First-principles data

| crystal | symmetry | case | functional | remark | classical capture barrier from the configuration-coordinate curves (electron capture at charge +1) [eV] | Marcus capture barrier (electron capture at charge +1) [eV] |
|---|---|---|---|---|---|---|
| monoclinic HfO2 | P21/c | interstitial H next to interstitial H, net spin 1 μB at charge +1 and 0 μB at charge 0, in a metastable form at charge 0 | hybrid DFT (HSE06) | one charge is never the lowest (negative U); a lower electronic state was found; such barriers missed their lab check, and real ones can be far lower | 0.04 | 0.05 |